Calculated properties

rhombohedral CdHgSe2 [No. 166] was studied in vdW-DF-cx, where its density of states within about 0.4 eV of the Fermi level equals 0.418 states/eV per atom. Experimentally, MnCo2Si (Fm-3m) has an ordered moment of 3.57 μB (Heusler, for Mn). Within PBEsol+SOC, Heusler MnCo2Si is found to have a density of states within about 0.4 eV of the Fermi level of 0.390 states/eV per atom, a largest spin moment on one atom of 2.934 μB and a largest orbital moment on one atom, in size of 0.027 μB. Within MS-PBEl, tetragonal La2CoPdGe4Si2 [No. 99] (1/1 superlattice) is found to have a density of states within about 0.4 eV of the Fermi level of 0.338 states/eV per atom. Ag2Au [P-3m1] was studied in SCAN+rVV10, where its density of states within about 0.4 eV of the Fermi level equals 0.260 states/eV per atom. Zr3Ti3Sn2 [P-6m2] (1 + 1 superlattice) was studied in WC, where its density of states within about 0.4 eV of the Fermi level equals 1.183 states/eV per atom. cubic Sc2IrNi [No. 225] was studied in DFT-r2SCAN, where its density of states within about 0.4 eV of the Fermi level equals 0.525 states/eV per atom. ScTlCu2O4 [P-6m2] (2 + 2 superlattice) was studied in mTASK, where its density of states within about 0.4 eV of the Fermi level equals 0.399 states/eV per atom. Within MN15-L, monoclinic HfNbSi2C4 [No. 6] (1/1 superlattice) is found to have a density of states within about 0.4 eV of the Fermi level of 0.271 states/eV per atom.